Calculated properties

crystal	space group	theory	remark	result
CaNbO6V	P-31c	DFT-r2SCAN	-	modulus of rigidity (G) 51.3 GPa; Young's modulus 134 GPa; Poisson ratio 0.31; density ρ 4.14 g/cm³; B 103 GPa; universal anisotropy 1.4
NTaW	P4/nmm	DFT-r2SCAN	-	formation energy per atom -0.8 eV atom⁻¹
LaCuGe3	P2/m	DFT-r2SCAN	-	formation energy per atom -0.5 eV atom⁻¹
CoPt8Rh2	C2/m	DFT-r2SCAN	-	magnetization 0.46 T; spin polarization P at the Fermi energy -2 %
diphosphorus triselenide	P21/c	r²SCAN+rVV10	-	modulus of rigidity (G) 12.4 GPa; Young's modulus 30.7 GPa; Poisson ratio 0.24; density ρ 3.93 g/cm³; B 14.2 GPa; universal anisotropy 5.3
CaGa2In2	I4/mmm	DFT-r2SCAN	-	single-crystal elastic constant C11 60.7 GPa; single-crystal elastic constant C12 56.5 GPa; single-crystal elastic constant C13 31.5 GPa; single-crystal elastic constant C33 104 GPa; single-crystal elastic constant C44 20.1 GPa; single-crystal elastic constant C66 16.4 GPa
AgLaTe2	P21/c	r²SCAN+rVV10	-	electric field gradient (EFG) Vzz at silver nuclei 3.28 ×10²¹ V/m²; silver electric field gradient (EFG) asymmetry parameter 0.84; electric field gradient (EFG) Vzz at lanthanum nuclei -5.62 ×10²¹ V/m²; lanthanum electric field gradient (EFG) asymmetry parameter 0.30; absolute value of the nuclear quadrupole coupling constant of lanthanum 28.0 MHz; frequency of the uppermost La NQR line 5.95 MHz
CsK2O8P2Sc	P-3m1	r²SCAN with spin–orbit coupling	-	valence-band spin splitting Δv 0.00 meV; linear-in-k valence-band spin-splitting parameter 0.00 eV Å; spin splitting of the conduction band 0.00 meV; linear spin-splitting coefficient of the conduction band 0.00 eV Å
Na5Cm4Si4O16F	I-4	DFT-r2SCAN	-	formation energy per atom -3.1 eV atom⁻¹
Pb4Ti2Ta2O13	Imm2	r²SCAN shifted to the HSE06 gap	-	refractive index in the long-wavelength limit 2.43; ε∞ 5.89; refractive index at 589 nm 2.55; optical birefringence (λ → ∞) 0.092; birefringence (λ = 589 nm) 0.109; Abbe's number 16
Ag5AlZn6	C2/m	DFT-r2SCAN	-	unscreened plasma frequency 7.56 eV; Fermi-surface rms average of vF 11.7 ×10⁵ m/s; interconnect figure of merit ρλ 10.5 ×10⁻¹⁶ Ω m²; ωp,min 7.46 eV; highest plasma frequency ωp in any direction 7.62 eV; electrical resistivity times electron mean free path (ρ·λ) for transport along the best axis 10.2 ×10⁻¹⁶ Ω m²
Au2Ba6Rh	P21/c	DFT-r2SCAN	-	theoretical band-gap energy 0.0 eV
GeMnO2	P21	r²SCAN+U+rVV10	elastically unstable	single-crystal elastic constant C44 7.9 GPa; single-crystal elastic constant C55 20.9 GPa; single-crystal elastic constant C66 -3.7 GPa; single-crystal elastic constant C15 -0.2 GPa; single-crystal elastic constant C25 0.2 GPa; single-crystal elastic constant C35 0.1 GPa
Au6BaSi2	P4/mmm	DFT-r2SCAN	-	ħω_p (intraband, unscreened) 4.91 eV; lowest of the three principal unscreened plasma energies 4.20 eV; energy of the lowest plasmon mode 11.38 eV; −ε1/ε2 at 633 nm 0.17; solar-weighted absorptance of an optically thick sample 37 %; daylight transmittance of a 10 nm film 22 %
Nb2NiOsSn2	I-42d	DFT-r2SCAN	-	electron DOS mass mde 1.3 m0; effective conduction band density of states (300 K) 3.8e+19 cm^-3; energy separation between the two lowest conduction bands 0.00 eV; hole effective mass mp* 0.47 m0; valence band DOS mass 0.44 m0; effective density of states at the valence band edge at room temperature 7.3e+18 cm^-3
F7Rb3Se	P4/mbm	r²SCAN shifted to the HSE06 gap	-	refractive index in the long-wavelength limit 1.57; ε∞ 2.47; refractive index at 589 nm 1.59; optical birefringence (λ → ∞) 0.009; birefringence (λ = 589 nm) 0.008; Abbe's number 38
CrF6Fr2Rb	Fm-3m	r²SCAN+U	-	nearest-neighbour Cr–F distance 1.92 Å; nearest-neighbour Rb–F distance 2.71 Å; nearest-neighbour Fr–F distance 3.30 Å
AgGdMg	P-62m	DFT-r2SCAN	-	formation energy per atom -0.2 eV atom⁻¹
CaMgNiF6	P-31c	r²SCAN+U	-	electric field gradient (EFG) Vzz at fluorine nuclei -5.12 ×10²¹ V/m²; fluorine electric field gradient (EFG) asymmetry parameter 0.86
Cl8Li3Pu	R-3m	r²SCAN+rVV10	-	nearest-neighbour Li–Cl distance 2.42 Å; nearest-neighbour Pu–Cl distance 2.52 Å
F6FeSc	R-3	r²SCAN+U	-	E(VB) − E(VB−1) in the spin channel of the valence-band maximum 0.00 eV
AgAuInSr	R3m	DFT-r2SCAN	-	C_abs/V of a small sphere in water (400–700 nm) 36 μm²/μm³; C_abs/V of a small sphere in water (700–1350 nm) 5.4 μm²/μm³
BaNaP	P-62m	r²SCAN+rVV10	-	∂Eg/∂p -32.7 meV/GPa; theoretical volumetric deformation potential of the energy gap 1.21 eV; theoretical dE_g^dir/d ln V 1.21 eV; B 37.0 GPa
PdPtRhTa	I-4m2	DFT-r2SCAN	-	electric field gradient (EFG) Vzz at palladium nuclei -10.7 ×10²¹ V/m²; palladium electric field gradient (EFG) asymmetry parameter 0.00; absolute value of the nuclear quadrupole coupling constant of palladium 171 MHz; frequency of the uppermost Pd NQR line 51.2 MHz
BrLi7N2	Cmmm	DFT-r2SCAN	-	average partial charge on lithium by Bader partitioning 0.86 e; average partial charge on nitrogen by Bader partitioning -2.49 e; average partial charge on bromine by Bader partitioning -1.03 e
LaMgSi2Zn2	P-3m1	DFT-r2SCAN	-	electric field gradient (EFG) Vzz at silicon nuclei -0.79 ×10²¹ V/m²; silicon electric field gradient (EFG) asymmetry parameter 0.00
La3Pt3Si7	Amm2	DFT-r2SCAN	-	average Bader volume per La atom 20.9 Å3; average Bader volume per Pt atom 24.3 Å3; average Bader volume per Si atom 16.1 Å3
GaO6TiV	P42nm	r²SCAN shifted to the HSE06 gap	-	index of refraction at 589 nm for light polarized perpendicular to the c-axis 2.78; refractive index for 589 nm light polarised parallel to the c-axis 2.87
AlAu2Sr	Pnma	DFT-r2SCAN	-	ε2 at 0.5 eV excluding the intraband (Drude) term 50; ε2 at 0.75 eV excluding the intraband (Drude) term 50; ε2 at 1 eV excluding the intraband (Drude) term 47; ε2 at 1.25 eV excluding the intraband (Drude) term 32; ε2 at 1.5 eV excluding the intraband (Drude) term 23; ε2 at 2 eV excluding the intraband (Drude) term 15
PPd8Sb2	C2/m	DFT-r2SCAN	-	CIELAB lightness L* 76; colour parameter a* 1; color parameter b* 6; metric chroma C*ab 6
Ag5SrY4	P4/mmm	DFT-r2SCAN	-	incompressibility 61 GPa
LaO13Pb4Sb3	R3m	DFT-HSE06	-	theoretical band-gap energy 2.6 eV